Cu₃P₁₁ [#8] / DFT-r2SCAN / elastic tensor component C44 49.6 GPa / elastic tensor component C55 60.5 GPa / elastic tensor component C66 57.9 GPa / elastic tensor component C15 12.0 GPa / elastic tensor component C25 -12.6 GPa / elastic tensor component C35 18.7 GPa